HSE06 hybrid DFT run on O on S's site beside O on S's site in the same plane in free-standing monolayer 2H-MoS2 finished: favoured charge state q for EF in the middle of the gap = 0.00 e, only stable charge state = 0.00 e